monoclinic Hf4C2O (space group C2/m) | r2SCAN | absorptive part of the interband relative permittivity at 3 eV: 11 | absorptive part of the interband relative permittivity at 5 eV: 9.4
rhombohedral ZnCu2Sr (space group R-3m) | r2SCAN | absorptive part of the interband relative permittivity at 3 eV: 4.2 | absorptive part of the interband relative permittivity at 5 eV: 3.7
monoclinic Ru2La3Ge4 (space group C2/m) | r2SCAN | absorptive part of the interband relative permittivity at 3 eV: 13 | absorptive part of the interband relative permittivity at 5 eV: 9.3
rhombohedral AlCuBa2 (space group R3m) | r2SCAN+rVV10 | absorptive part of the interband relative permittivity at 3 eV: 3.2 | absorptive part of the interband relative permittivity at 5 eV: 2.7
cubic HfYBa2O6 (space group Fm-3m) | r2SCAN | absorptive part of the interband relative permittivity at 0.5 eV: 1.9 | absorptive part of the interband relative permittivity at 0.75 eV: 0.63 | absorptive part of the interband relative permittivity at 1 eV: 0.21 | absorptive part of the interband relative permittivity at 1.25 eV: 0.45 | absorptive part of the interband relative permittivity at 1.5 eV: 0.46 | absorptive part of the interband relative permittivity at 2 eV: 0.11
Sc4Co3Pd (space group P4/mmm) | r2SCAN | absorptive part of the interband relative permittivity at 0.5 eV: 12 | absorptive part of the interband relative permittivity at 0.75 eV: 16 | absorptive part of the interband relative permittivity at 1 eV: 22 | absorptive part of the interband relative permittivity at 1.25 eV: 23 | absorptive part of the interband relative permittivity at 1.5 eV: 17 | absorptive part of the interband relative permittivity at 2 eV: 13
rhombohedral Ni2BaGe (space group R-3m) | r2SCAN | absorptive part of the interband relative permittivity at 0.5 eV: 5.8 | absorptive part of the interband relative permittivity at 0.75 eV: 10 | absorptive part of the interband relative permittivity at 1 eV: 11 | absorptive part of the interband relative permittivity at 1.25 eV: 13 | absorptive part of the interband relative permittivity at 1.5 eV: 13 | absorptive part of the interband relative permittivity at 2 eV: 13
trigonal InBi4Se7 (space group P-3m1) | r2SCAN+rVV10 | absorptive part of the interband relative permittivity at 0.5 eV: 4.5 | absorptive part of the interband relative permittivity at 0.75 eV: 13 | absorptive part of the interband relative permittivity at 1 eV: 6.8 | absorptive part of the interband relative permittivity at 1.25 eV: 7.7 | absorptive part of the interband relative permittivity at 1.5 eV: 13 | absorptive part of the interband relative permittivity at 2 eV: 13
tetragonal InPt4Mg3 (space group I4/mmm) | r2SCAN | absorptive part of the interband relative permittivity at 0.5 eV: 38 | absorptive part of the interband relative permittivity at 0.75 eV: 23 | absorptive part of the interband relative permittivity at 1 eV: 21 | absorptive part of the interband relative permittivity at 1.25 eV: 17 | absorptive part of the interband relative permittivity at 1.5 eV: 15 | absorptive part of the interband relative permittivity at 2 eV: 15
rhombohedral Ga4Pd3Ir (space group R3) | r2SCAN | absorptive part of the interband relative permittivity at 3 eV: 16 | absorptive part of the interband relative permittivity at 5 eV: 7.5
rhombohedral Pd3Te2Se6 (space group R-3) | r2SCAN | absorptive part of the interband relative permittivity at 0.5 eV: 50 | absorptive part of the interband relative permittivity at 0.75 eV: 23 | absorptive part of the interband relative permittivity at 1 eV: 13 | absorptive part of the interband relative permittivity at 1.25 eV: 16 | absorptive part of the interband relative permittivity at 1.5 eV: 13 | absorptive part of the interband relative permittivity at 2 eV: 14
Ti2SbN (space group P63/mmc) | r2SCAN | absorptive part of the interband relative permittivity at 3 eV: 11 | absorptive part of the interband relative permittivity at 5 eV: 11
monoclinic SnPdY2 (space group P2_1/m) | r2SCAN | absorptive part of the interband relative permittivity at 3 eV: 7.4 | absorptive part of the interband relative permittivity at 5 eV: 9.0
tetragonal AlAg4Li4 (space group I4/mmm) | r2SCAN | absorptive part of the interband relative permittivity at 3 eV: 6.2 | absorptive part of the interband relative permittivity at 5 eV: 3.5
hexagonal BiInZr4N2 (space group P-6m2) | r2SCAN | absorptive part of the interband relative permittivity at 3 eV: 13 | absorptive part of the interband relative permittivity at 5 eV: 8.0
orthorhombic Au2PtMg5 (space group Pbam) | r2SCAN | absorptive part of the interband relative permittivity at 0.5 eV: 97 | absorptive part of the interband relative permittivity at 0.75 eV: 79 | absorptive part of the interband relative permittivity at 1 eV: 50 | absorptive part of the interband relative permittivity at 1.25 eV: 33 | absorptive part of the interband relative permittivity at 1.5 eV: 21 | absorptive part of the interband relative permittivity at 2 eV: 12
Rh2HfIn (space group I4/mmm) | r2SCAN | absorptive part of the interband relative permittivity at 0.5 eV: 17 | absorptive part of the interband relative permittivity at 0.75 eV: 14 | absorptive part of the interband relative permittivity at 1 eV: 16 | absorptive part of the interband relative permittivity at 1.25 eV: 18 | absorptive part of the interband relative permittivity at 1.5 eV: 17 | absorptive part of the interband relative permittivity at 2 eV: 19
hexagonal InNiTi4N2 (space group P-6m2) | r2SCAN | absorptive part of the interband relative permittivity at 0.5 eV: 50 | absorptive part of the interband relative permittivity at 0.75 eV: 38 | absorptive part of the interband relative permittivity at 1 eV: 34 | absorptive part of the interband relative permittivity at 1.25 eV: 30 | absorptive part of the interband relative permittivity at 1.5 eV: 30 | absorptive part of the interband relative permittivity at 2 eV: 23
orthorhombic Cu2Ca3Si3 (space group Cmcm) | r2SCAN | absorptive part of the interband relative permittivity at 0.5 eV: 22 | absorptive part of the interband relative permittivity at 0.75 eV: 17 | absorptive part of the interband relative permittivity at 1 eV: 18 | absorptive part of the interband relative permittivity at 1.25 eV: 16 | absorptive part of the interband relative permittivity at 1.5 eV: 13 | absorptive part of the interband relative permittivity at 2 eV: 17
C14 Laves phase Os2Lu | r2SCAN | absorptive part of the interband relative permittivity at 3 eV: 20 | absorptive part of the interband relative permittivity at 5 eV: 11
orthorhombic Mo2WV5 (space group Pbam) | r2SCAN | absorptive part of the interband relative permittivity at 3 eV: 25 | absorptive part of the interband relative permittivity at 5 eV: 14
cubic ZnCuPtPd (space group F-43m) | r2SCAN | absorptive part of the interband relative permittivity at 0.5 eV: 24 | absorptive part of the interband relative permittivity at 0.75 eV: 26 | absorptive part of the interband relative permittivity at 1 eV: 30 | absorptive part of the interband relative permittivity at 1.25 eV: 27 | absorptive part of the interband relative permittivity at 1.5 eV: 25 | absorptive part of the interband relative permittivity at 2 eV: 18
orthorhombic Au3CuBa3 (space group Imm2) | r2SCAN | absorptive part of the interband relative permittivity at 3 eV: 5.4 | absorptive part of the interband relative permittivity at 5 eV: 4.5
trigonal ZnPt3Mg2 (space group P-3m1) | r2SCAN | absorptive part of the interband relative permittivity at 0.5 eV: 41 | absorptive part of the interband relative permittivity at 0.75 eV: 23 | absorptive part of the interband relative permittivity at 1 eV: 16 | absorptive part of the interband relative permittivity at 1.25 eV: 15 | absorptive part of the interband relative permittivity at 1.5 eV: 16 | absorptive part of the interband relative permittivity at 2 eV: 13